Calculations on cleavage through a sheet of Pd on Co sites in the (0001) plane of Co (P63/mmc) (4.78 Pd per nm² or 1 per 4 primitive cells of the plane, neutral cell, cut between atomic planes 1.98 Å apart) with DFT-PBEsol yield a maximum local magnetic moment at a rigid opening of 2.2 Å of 1.77 Bohr magnetons and a largest magnetic moment on any atom after complete rigid separation of 1.76 Bohr magnetons.